Calculated properties

Q: What does r2SCAN give for GaPd$_{4}$Ba$_{2}$Sb$_{3}$ (space group #115)?
A: The lattice constant a is 4.706 Å and the lattice constant c is 10.72 Å.

Q: What does PBEsol give for AlGaAu$_{2}$Ba (space group #67)?
A: The lattice constant a is 6.529 Å, the lattice constant b is 6.535 Å and the lattice constant c is 10.37 Å.

Q: What does r2SCAN give for NiRhLaP$_{2}$ (space group #67)?
A: The lattice constant a is 5.818 Å, the lattice constant b is 5.820 Å and the lattice constant c is 9.473 Å.

Q: What does r2SCAN give for Mo substituting for Ta in TaNb5C3 (space group R3) (1 in 4)?
A: The lattice constant a is 5.415 Å, the lattice constant c is 14.89 Å, the mean distance from the doped site to its 3 nearest neighbours is 2.139 Å and the change in volume per atom is -0.436 %.